Computed values

When Nb on Hf's site next to S on O's site in monoclinic HfO2 (space group P21/c) (charge 0, spin 1/2, on the O site with 3 Hf at a mean 2.08 Å, about C1 symmetry, nucleus: Hf with 6 O at 2.04 to 2.34 Å and 1 S at 2.38 Å, 4.41 Å from the atom with the most spin) is calculated with HSE06 (remark: hardly checked against measurements for such a metal; the isotropic part lacks core polarization), the ¹⁷⁷Hf A-tensor eigenvalue of smallest magnitude is 18.7 MHz, the ¹⁷⁷Hf A-tensor eigenvalue of intermediate magnitude is 19.0 MHz and the largest-magnitude principal value of the ¹⁷⁷Hf hyperfine tensor is 22.6 MHz.